Computed values

| crystal | symmetry | functional | mean separation ⟨d⟩ between magnesium and its 6 closest neighbors [angstrom] | mean separation ⟨d⟩ between calcium and its 6 closest neighbors [angstrom] |
|---|---|---|---|---|
| Ca3MgCl8 | C2/m | PBE+D3(BJ) | 2.547 | 2.730 |